Computed values

Si7C3 [Imm2] was studied in DFT (PBE), where its density of states within about 0.2 eV of the Fermi level equals 0.175 states/eV per atom.

N1 Ni4 [P-43m] was studied in DFT (PBEsol), where its density of states within about 0.2 eV of the Fermi level equals 0.892 states/eV per atom.